Computed values

Task: estimate the r2SCAN+rVV10 result for a surface Al atom (bonded to 6 Ru and 3 Al, and to O of the adsorbate; level with the adsorbate-free surface's top heavy atom) beside reacted N2O (split into N2 (on Ru) and O (on Al and Ru)) on bare RuAl (110) substrate (adsorbed at a surface density of 1.00 × 10¹⁴ per cm²) (remark: other products may be lower).
Answer: Al-Ru bond length (min) 2.49 Å, maximum bond distance r_max(Al–Ru) 2.76 Å, smallest bond length d(Al–Al) 2.84 Å, longest Al–Al bond length 2.99 Å and Al–O bond length to the adsorbate 1.79 Å